First-principles data

r2SCAN+rVV10 on r2SCAN geometries run on Br-modified (100) Si (2×1 reconstruction, starting termination of one H per dimer atom, 5.1 Br-for-H substitutions per nm²), recoil ejection of Br from the surface, 1.18 nm² slab at 0 K, outermost Br launched along the outward normal, 1 bond to substrate Si (remark: the same calculation in r2SCAN missed its lab check on differences between elements' cohesive energies) finished: E_removal (neutral Br to infinite separation, unrelaxed) = 3.73 eV